{"compound": "CdZn2S3", "space_group": "R3m", "system": "neutral S interstitial, 24-atom cell, from the pure elements", "method": "HSE", "remark": "doubtful: it includes the strain energy of another functional's geometry", "formation enthalpy [eV]": 2.05}
{"compound": "Y2Ga3Al3", "space_group": "#166", "system": "neutral yttrium on the gallium site, 32-atom supercell, elemental reference states", "method": "r²SCAN", "formation enthalpy [eV]": -0.02}